{"formula": "neptunium monosulfide", "sg": "Fm-3m", "case": "(001) face, 8.1 Å film", "xc": "HSE", "net magnetic moment μ [μB per atom]": 2.02}